According to LAK, GaB3PAs3 (space group Cm, no. 8) (remark: doubtful: it includes the strain energy of another functional's geometry) has a ΔEf of -0.1 eV/atom.
At the DD-r²SCANH level, ordered In0.25Al0.25Ga0.5P (space group Amm2, no. 38) shows a calculated smallest valence-to-conduction band gap at the same k-point of 2.340 eV.
At the DFT (PBEsol) level, Ag4LaY (space group F-43m, no. 216) shows a ΔEf of -0.2 eV/atom.
At the rev-vdW-DF2 level, TlHSe (space group P-1) shows an average electron effective mass of 0.21 m₀.